Calculated properties

[DFT (r2SCAN)] rhombohedral CaTiSi2Se6 (space group R3): theoretical least direct gap = 1.19 eV, theoretical band gap with spin-orbit coupling = 1.09 eV
[hybrid DFT (HSE06)] tetragonal CsAuBr3 perovskite (space group I4/mmm): theoretical least direct gap = 0.79 eV [lab value: optical gap 1.6 eV (distorted perovskite, optical reflectivity)]
[hybrid DFT (HSE06)] monoclinic LiMg2Si4N7 (space group P21): theoretical least direct gap = 5.74 eV, density = 3.11 g/cm³, energy above competing phases = 40 meV/atom
[DFT (r2SCAN)] trigonal LaSc2N3 (lanthanum scandium nitride) (space group P3): theoretical least direct gap = 0.87 eV